DFT results

Mn4Co11Si5 (R-3m) by DFT (PBE) => net magnetic moment 1.19 μB/atom